Computed values

At the HSE06 on r2SCAN geometries level, an O atom (bonded to 2 In and 1 Ga at 1.81 to 2.12 Å) in amorphous In-Ga-Zn-O (In:Ga:Zn = 2:2:1) (defect-free, quenched sample 1) (remark: such values missed their lab check; a learned potential made the glass) shows a ¹⁷O C_Q of 6.77 MHz. At the a mean-field microkinetic model on r2SCAN+rVV10//rev-vdW-DF2 (worse than guessing on published processes) level, thermal ALD of Al3Ti on Al-terminated Al3Ti(110) from Ti(CH3CH(CH3)O)4, then Al(CH3)3 (doses: 10 Pa for 2 s then 100 Pa for 10 s, with 5 s purges) (remark: this model missed its lab check; the model has no sink for the precursor's carbon, so any that stays limits growth; saturation is unsure, as dense layers rebuild the surface; no growth of Al3Ti, with solid C favoured; that may be false, as this functional puts deposition too far uphill; the co-reactant alone keeps depositing its own metal; not yet steady) shows a net growth per cycle of aluminum at a deposition temperature of 200 °C of 0.24 atoms/nm² and a net growth per cycle of titanium at a deposition temperature of 200 °C of 0.038 atoms/nm². According to RPBE, P on Al's site in Al [Fm-3m] (remark: the same calculation in PBEsol missed its lab check) has a principal value of the isotropic elastic dipole tensor, P (positive = expansive) of -1.1 eV. At the HISS + transition-state theory with a kT/h prefactor level, oxygen vacancy near the a-HfO₂/a-InGaZnO₄ interface (0.7 Å into the amorphous HfO2 from interface 2, total charge 0, reaction: the O vacancy + H2 → 2 H on its cations) (remark: one path at one site in one model; not checked against measurements) shows a log10(k_rev/s⁻¹) with zero-point energy correction at 125 °C of -5.8 and a log10(k_rev/s⁻¹) with zero-point energy correction at 400 °C of 2.1. At the optB88-vdW//rev-vdW-DF2 level, NO* on Si-terminated Mo₃Si(110) (remark: the same calculation in rev-vdW-DF2 missed its lab check on binding energies) shows an adsorption free energy in the harmonic approximation at 200 °C and 10 Pa of -1.12 eV, an adsorption free energy in the harmonic approximation at 300 °C and 10 Pa of -0.89 eV and an adsorption free energy in the harmonic approximation at 400 °C and 10 Pa of -0.65 eV. At the r2SCAN level, an O atom (bonded to 2 In and 2 Ga at 1.83 to 2.27 Å) in non-crystalline In-Ga oxide of metal composition In:Ga = 1:2 (defect-free, quenched sample 1) (remark: such values missed their lab check; a learned potential made the glass) shows a ¹⁷O C_Q of -1.61 MHz and an EFG asymmetry parameter η of 0.80. According to ωB97X-D3(BJ), gaseous SiH3SiH (name: silylsilylene) has a silicon–hydrogen distance (centre to ligand) of 1.520 Å, a Si–Si interatomic distance of 2.366 Å and a H-Si-Si angle (at the central atom) of 88 degrees. According to LAK on r2SCAN geometries, an O atom (bonded to 2 Ga and 2 Zn at 1.87 to 2.01 Å) in amorphous Ga-Zn oxide (Ga:Zn = 1:2) (defect-free, quenched sample 2) (remark: such values missed their lab check; a learned potential made the glass) has a ¹⁷O C_Q of 2.41 MHz. At the r2SCAN + transition-state theory with r2SCAN vibrations level, Al_Ti-V_Ti pair in Al₂Ti [#65] (with the a axis shorter than b) (remark: this method missed its lab check on diffusion in compounds; uses lower magnetic states in which it wasn't relaxed) shows a base-10 logarithm of the a-axis defect diffusivity in cm²/s at 300 °C of -22.6. At the ωB97X-D3(BJ) level, gaseous Mo(iPrCp)2H (name: hydridobis(isopropylcyclopentadienyl)molybdenum) shows a zero-point vibrational energy of 9.487 eV. According to transition-state theory on rev-vdW-DF2//r2SCAN+rVV10, aniline adsorbed on hydrogen-passivated Si₀.₅Ge₀.₅(100)-(2×1) surface with a single H on every dimer atom (1.22 nm² cell, gas at 10 Pa) (remark: not checked against measurements; one random arrangement of the alloy) has a log10 of the equilibrium site occupancy (fraction of sites) by the intact molecule at 250 °C, neglecting reactions of -9.1. According to RPBE, interstitial N at the metastable form of the coincidence interface of NiAl(110) with N-terminated wurtzite AlN(000-1) (one solute atom per 0.93 nm², matched at 8:11 surface cells, rotated by 12.4°, AlN strained by 3.7% and -2.7%) (remark: the same calculation in r2SCAN missed its lab check; an idealized interface, with no sites tried inside the AlN; the clean interface may be only metastable; the conductor would break within itself first; the fracture surfaces are metastable; includes a transfer of charge that parted faces wouldn't have) has a ΔW_sep per solute atom (Rice-Wang), solute on the AlN fracture surface, negative for embrittlement of -0.92 eV.